First-principles data

PET-OMat-S (machine-learned potential) gives PdFe (C2/m) (remark: without LO-TO splitting) a highest-frequency Γ mode without LO–TO splitting of 271 cm^-1.

Measurements on C (diamond, Fd-3m) find a highest zone-centre phonon of 1332 cm⁻¹ (single crystal, Raman). rev-vdW-DF2 predicts that lonsdaleite (C) (P63/mmc) (remark: without LO-TO splitting) has a highest-frequency Γ mode without LO–TO splitting of 1297 cm^-1.